Q: What does DFT-HSE06 give for ZrTaN2 in Pmma, No. 51?
A: The enthalpy of formation is -1.44 eV atom⁻¹.

Q: What does DFT-PBEsol give for Pb4CdS2Se3 in R-3m, No. 166?
A: The enthalpy of formation is -0.53 eV atom⁻¹.

Task: estimate the DFT-r2SCAN result for KRbCd2Rh2Cl12 in C2.
Answer: enthalpy of formation -1.33 eV atom⁻¹

Task: estimate the DFT (LDA) result for Na3Ga in P4/mmm, No. 123.
Answer: enthalpy of formation 0.05 eV atom⁻¹

Q: What does RPA@PBEsol give for HfPdMnGa in F-43m (remark: doubtful: it includes the strain energy of another functional's geometry)?
A: The enthalpy of formation is -0.41 eV atom⁻¹.

Q: What does MACE-MPA-0 (machine-learned potential) give for Cd7S3Te4 in R3m, No. 160?
A: The enthalpy of formation is -0.51 eV atom⁻¹.

Q: What does DFT-r2SCAN give for Zr3NbMn4 in Pmmm, No. 47 (remark: doubtful: it includes the strain energy of another functional's geometry)?
A: The enthalpy of formation is 0.11 eV atom⁻¹.

Task: estimate the DFT-r2SCAN result for Ir2PtNi in P4/mmm, No. 123.
Answer: enthalpy of formation 0.09 eV atom⁻¹

Task: estimate the DFT-r2SCAN result for Lu3NiGa2Ge3 in P-62m.
Answer: enthalpy of formation -0.59 eV atom⁻¹

Q: What does DFT-r2SCAN give for Lu6As3Sb2Bi in C2/m?
A: The enthalpy of formation is -1.39 eV atom⁻¹.

Q: What does rev-vdW-DF2 give for NiS2 in P-3m1?
A: The enthalpy of formation is -0.41 eV atom⁻¹.
In experiments on NiS2 (phase not stated), the formation enthalpy is -0.49 eV/atom (298 K, from rhombic sulfur).

Task: estimate the DFT-HSE06 result for Pd4Cu2InGa in I4/mmm, No. 139 (remark: doubtful: it includes the strain energy of another functional's geometry).
Answer: enthalpy of formation -0.58 eV atom⁻¹

Q: What does LAK give for K2TlInSb2 in Cm, No. 8?
A: The enthalpy of formation is -0.41 eV atom⁻¹.

Task: estimate the DFT-PBEsol result for ZrAuIn in P-42m, No. 111.
Answer: enthalpy of formation -0.28 eV atom⁻¹

Q: What does DFT-PBEsol give for BeHgZn2S4 in R3m?
A: The enthalpy of formation is -0.65 eV atom⁻¹.

Q: What does SOGGA give for Co2PdSe4 in P-1, No. 2 (P-1 atomic arrangement) (remark: doubtful: it includes the strain energy of another functional's geometry)?
A: The enthalpy of formation is -0.31 eV atom⁻¹.

Task: estimate the RPA@r²SCAN result for Pb2HfSnO6 in Fm-3m.
Answer: enthalpy of formation -2.17 eV atom⁻¹

Task: estimate the DFT (LDA) result for Cu2CdSiS2Se2 in C2, No. 5 (remark: doubtful: it includes the strain energy of another functional's geometry).
Answer: enthalpy of formation -0.46 eV atom⁻¹

Task: estimate the DFT (LDA) result for Cd2Zn3STe4 in R3m, No. 160 (remark: doubtful: it includes the strain energy of another functional's geometry).
Answer: enthalpy of formation -0.28 eV atom⁻¹

Q: What does r²SCAN+rVV10+SOC give for Cs3NbSe2Te2 in Fmm2, No. 42?
A: The enthalpy of formation is -1.18 eV atom⁻¹.

Task: estimate the SevenNet-0 (machine-learned potential) result for Hg3GeO4 in P1, No. 1.
Answer: enthalpy of formation -0.79 eV atom⁻¹

Task: estimate the TPSS result for HfZr2Pd4As4 in Pm, No. 6 (remark: doubtful: it includes the strain energy of another functional's geometry).
Answer: enthalpy of formation -0.85 eV atom⁻¹

Task: estimate the DFT-PBEsol result for Be8ZrTa3 in Fmmm.
Answer: enthalpy of formation -0.17 eV atom⁻¹

Q: What does DFT-PBEsol give for Sn2Si7C in R3m, No. 160?
A: The enthalpy of formation is 0.23 eV atom⁻¹.

Task: estimate the DFT-HSE06 result for Nb2CrMn3Co6 in C2/m, No. 12 (remark: doubtful: it includes the strain energy of another functional's geometry).
Answer: enthalpy of formation -0.09 eV atom⁻¹

Task: estimate the DFT-HSE06 result for CsNa2OCl in P4/mbm, No. 127 (remark: doubtful: it includes the strain energy of another functional's geometry).
Answer: enthalpy of formation -1.37 eV atom⁻¹

Task: estimate the WC result for Ti3VAl2N2 in P-6m2, No. 187 (remark: doubtful: it includes the strain energy of another functional's geometry).
Answer: enthalpy of formation -1.19 eV atom⁻¹

Q: What does DFT-PBEsol give for RbKNaP in P63mc, No. 186?
A: The enthalpy of formation is -0.26 eV atom⁻¹.

Q: What does AM05 give for MoCo7 in P-6m2, No. 187 (remark: doubtful: it includes the strain energy of another functional's geometry)?
A: The enthalpy of formation is 0.02 eV atom⁻¹.

Task: estimate the DFT-PBEsol result for Sc4Rh8Zn2CdGa in I4/mmm, No. 139.
Answer: enthalpy of formation -0.79 eV atom⁻¹

Q: What does DFT-PBEsol give for Fe3CoMnNi in P4mm, No. 99?
A: The enthalpy of formation is 0.08 eV atom⁻¹.

Q: What does DFT-HSE06 give for Sr3Bi2 in R-3, No. 148 (remark: doubtful: it includes the strain energy of another functional's geometry)?
A: The enthalpy of formation is -1.05 eV atom⁻¹.